orthorhombic FMn2N (space group Cmcm) by r²SCAN -> calculated density 4.97 g/cm3, E_compound − E_competing phases 70 meV atom⁻¹, cohesion energy 4.41 eV atom⁻¹, electronic DOS g(E_F) 0.25 per eV per atom
BaAl2Si2 (space group Cmcm) by r²SCAN -> magnetic moment per atom 0.00 Bohr magnetons per atom
rhombohedral Mg5P2Si (space group R-3m) by r2SCAN+rVV10 -> atomic volume 20.0 Å³ per atom
Ti2Si (space group P63/mmc) by r²SCAN -> atomic volume 15.0 Å³ per atom